Computed values

compound	symmetry	system	functional	result
Al₆CaPd₄	#187	-	TM	density of states within about 0.4 eV of the Fermi energy 0.353 states/eV per atom
Au₂F₈Sn	#2	2D sheet, 1 monolayer	r2SCAN+D3(BJ)	calculated electronic band gap 2.05 eV
SbScSe₃	#160	-	DFT-LDA	volume 24.0 A^3/atom
Mo₅Nb₄	#139	vanadium atom occupying a niobium lattice site, sublattice concentration 1/12	DFT (PBEsol)	density of states within about 0.4 eV of the Fermi energy 0.605 states/eV per atom
Mg2MnBr6	P-31m	-	r2SCAN+rVV10	E_f -1.76 eV/atom
Sc2PdAu	P4/mmm	Hf substituting for Sc, 1 in 16	PET-OMAD-S (machine-learned potential)	substitution energy 0.62 eV
ordered In₃Te₀.₅Se₁.₅S₂	#1	-	PET-OMat-S (machine-learned potential)	Voigt–Reuss–Hill shear modulus 22.42 GPa; Young's modulus (Voigt–Reuss–Hill average) 56.06 GPa; largest normal-mode wavenumber at the simulation cell's Brillouin-zone center 219.8 1/cm; enthalpy of mixing ΔH_mix from the C2/m end members In₃Se₂S₂ and In₃Te₂S₂ 2.982 meV atom⁻¹; isotropic Poisson ratio (VRH) 0.250; longitudinal sound speed in the polycrystalline material 3.502 km/s
InLaZn	#186	tin atom occupying an indium lattice site (Sn_In), sublattice concentration 1/8	HSE06 hybrid DFT	density of states within about 0.4 eV of the Fermi energy 0.318 states/eV per atom